{"formula": "intermetallic SrCa₂Ir(001) surface", "sg": "Cmcm, #63", "case": "18.4 Å film", "xc": "mBEEF", "density of states N(E) averaged over approximately E_F ± 0.2 eV [states/eV per atom]": 0.490}
{"formula": "intermetallic Mg₂Pt(101) surface", "sg": "I4/mcm, #140", "case": "10.5 Å film", "xc": "PET-OMAD-S (machine-learned potential)", "E_surf [J m⁻²]": 1.14}